Calculated properties

Mn6IrPd (space group No. 187), +0.8% [0001] uniaxial strain; DFT (PBE); a-axis lattice constant: 5.185 Å; c lattice constant: 4.062 Å; crystal density: 11.03 g/cm^3; mean nearest-neighbour distance: 2.429 Å; shortest Ir nearest-neighbour distance: 2.596 Å; longest Ir bond length in the first coordination shell: 2.598 Å
Ba2SnTiO6 (space group No. 123), at 16 GPa; DFT (PBE); a-axis lattice constant: 3.998 Å; c lattice constant: 7.964 Å; crystal density: 7.008 g/cm^3; mean nearest-neighbour distance: 2.132 Å; shortest O nearest-neighbour distance: 1.920 Å; longest O bond length in the first coordination shell: 2.062 Å
Hf2CoNi2Si4 (space group No. 44); DFT (PBE); a-axis lattice constant: 3.867 Å; b: 6.504 Å; c lattice constant: 11.15 Å; crystal density: 7.649 g/cm^3; mean nearest-neighbour distance: 2.404 Å; shortest Co nearest-neighbour distance: 2.311 Å
ordered W0.5Mo0.5Te2 (space group No. 11), +1.2% [100] uniaxial strain; PBE+D3(BJ); a-axis lattice constant: 6.373 Å; b: 3.459 Å; c lattice constant: 13.30 Å; crystal density: 8.979 g/cm^3; mean nearest-neighbour distance: 2.731 Å; shortest Te nearest-neighbour distance: 2.694 Å
cubic lead hafnate (space group No. 221); DFT (PBEsol); a-axis lattice constant: 4.107 Å; crystal density: 10.39 g/cm^3; mean nearest-neighbour distance: 2.224 Å
ordered Cd0.5Hg0.5S0.5Te0.5 (space group No. 25), under biaxial strain of +2% in the (001) plane; r2SCAN meta-GGA; a-axis lattice constant: 4.518 Å; b: 4.523 Å; c lattice constant: 6.000 Å; crystal density: 6.401 g/cm^3; mean nearest-neighbour distance: 2.661 Å; shortest Cd nearest-neighbour distance: 2.597 Å
W2MoTaN4 (space group No. 156), -1.2% [1-100] uniaxial strain; DFT (PBEsol); a-axis lattice constant: 2.824 Å; c lattice constant: 11.56 Å; crystal density: 14.46 g/cm^3; mean nearest-neighbour distance: 2.152 Å; shortest Ta nearest-neighbour distance: 2.224 Å; longest Ta bond length in the first coordination shell: 2.259 Å
InAl2N3 (space group No. 8), under biaxial strain of +1.2% in the (010) plane; DFT (PBE); a-axis lattice constant: 12.20 Å; b: 3.230 Å; c lattice constant: 7.838 Å; crystal density: 4.681 g/cm^3; mean nearest-neighbour distance: 1.954 Å; shortest N nearest-neighbour distance: 1.872 Å